Computed values

Compound & Space group & System & Functional & Remark & Result & experimental value \\
\hline
monoclinic Ac4GeI4Si & P2/m & +2.4% isotropic strain within the (001) plane & B1WC & - & theoretical smallest direct gap 1.135 eV & - \\
layered hexagonal MgMoN2 & - & +1% [11-20] uniaxial strain & GLLB-SC & - & theoretical smallest direct gap 1.955 eV & - \\
tetragonal CHN & I4mm & at 1 GPa & HISS & - & theoretical smallest direct gap 9.275 eV & - \\
triclinic C10HgMn2O10 & P-1 & - & rVV10 & - & theoretical smallest direct gap 2.582 eV & - \\
trigonal AsPPb2Rb2 & P3m1 & - & HSE12s & - & theoretical smallest direct gap 0.886 eV & - \\
rhombohedral Pb4SrTe5 & R-3m & -1.6% isotropic strain within the (0001) plane & DFT (r2SCAN) & - & theoretical smallest direct gap 1.348 eV & - \\
cubic C2N4Si & Pn-3m & +2% isotropic strain within the (001) plane & PBEsol+D3(BJ) & - & theoretical smallest direct gap 4.203 eV & - \\
rocksalt BaS & - & +0.8% isotropic strain within the (111) plane & DFT-LDA & - & theoretical smallest direct gap 1.958 eV & unstrained BaS (NaCl structure, Fm-3m): smallest direct gap 3.94 eV (2 K, at X) \\
rhombohedral Ag2Cl6NaSc & R3 & under 1.5 GPa pressure & optPBE-vdW & - & theoretical smallest direct gap 3.146 eV & - \\
triclinic C5H4N2O3S2 & P-1 & - & HSE06+D3(BJ) & - & theoretical smallest direct gap 3.322 eV & - \\
MgZn5Se2Te4 & P3m1 & -2.4% biaxial strain in the (0001) plane & hybrid DFT (HSE06) & - & theoretical smallest direct gap 1.568 eV; hole mass (harmonic mean over directions) 0.352 m_e; energy relative to the unstrained cell 10.71 meV/atom; mean in-plane stress, positive in tension -2.557 GPa & - \\
triclinic C18H12Br4 & P-1 & under 6 GPa pressure & HSE06+D3(BJ) & - & theoretical smallest direct gap 1.776 eV & - \\
wolframite-type O4ScTa & - & +1.2% [010] uniaxial strain & evGW0@r²SCAN & - & theoretical smallest direct gap 6.406 eV & - \\
trigonal Se8W2Zr & P-3m1 & - & HSE06+D3(BJ) & - & theoretical smallest direct gap 0.828 eV & - \\
pyrite-type GeN2 & Pa-3 & +1% biaxial strain in (001), no Poisson relaxation & GW (G₀W₀@PBEsol) & - & theoretical smallest direct gap 3.901 eV & - \\
Pb4H6Cl10Si4 & P-1 & -3.6% uniaxial strain along [100], other dimensions held & B3PW91 & - & theoretical smallest direct gap 3.354 eV & - \\
triclinic C9H8BrNO & P-1 & - & GLLB-SC & - & theoretical smallest direct gap 4.557 eV & - \\
tetragonal CuF2NaPb2S2 & P-4m2 & - & hybrid DFT (HSE06) & - & theoretical smallest direct gap 2.249 eV; hole mass (harmonic mean over directions) 1.014 m_e & - \\
triclinic C6H10Cl4N4Pd & P-1 & under 1.5 GPa pressure & rVV10 & - & theoretical smallest direct gap 1.744 eV & - \\
trigonal CdMg2S4Zn & P3m1 & +1.2% isotropic strain within the (0001) plane & DFT (r2SCAN) & - & theoretical smallest direct gap 2.469 eV & - \\
RbPbP & P63mc & - & GW (G₀W₀@PBE) & doubtful: the step to a band edge, which was taken from another method's bands, may not hold here & theoretical smallest direct gap 0.758 eV & - \\
orthorhombic S4SnZr & Imm2 & - & hybrid DFT (HSE06) & - & theoretical smallest direct gap 1.739 eV & - \\
double perovskite Ba2YSbO6 & Fm-3m & +4.5% shear strain between [110] and [001] & r²SCAN0 & - & theoretical smallest direct gap 6.947 eV & - \\
monoclinic H8N2Pb4S2 & C2/c & - & PBE0 & - & theoretical smallest direct gap 2.936 eV & - \\
rhombohedral Fr4HgP2 & R-3m & - & TASK & - & theoretical smallest direct gap 2.444 eV & - \\
Na6Si2O7 & C2/m & - & DFT (r2SCAN) & - & theoretical smallest direct gap 3.085 eV & - \\
rhombohedral C4Cl3CoO4Pb & R3 & - & DD-r²SCANH & - & theoretical smallest direct gap 5.063 eV & - \\
rhombohedral SSc2Te2 & R-3m & - & hybrid DFT (HSE06) & - & theoretical smallest direct gap 1.531 eV & - \\
rhombohedral CuPSeTe & R3m & - & HSEsol & - & theoretical smallest direct gap 0.294 eV & - \\
kesterite-type Cu2S4SnZn & - & under 4 GPa pressure & r²SCAN0 & - & theoretical smallest direct gap 2.486 eV & - \\
tetragonal HfSe3Sr & I4/mcm & - & MS0 & - & theoretical smallest direct gap 1.262 eV & - \\
triclinic C14H22Cl2Cu2N4O2 & P-1 & under 6 GPa pressure & DD-RSH-CAM & - & theoretical smallest direct gap 2.327 eV & - \\